Calculated properties

* tin lead telluride (SnPbTe₂) [P4/mmm]: DFT-HSE06 (remark: doubtful: it includes the strain energy of another functional's geometry) alloy formation enthalpy from the Fm-3m parent compounds PbTe and SnTe 8.212 meV per atom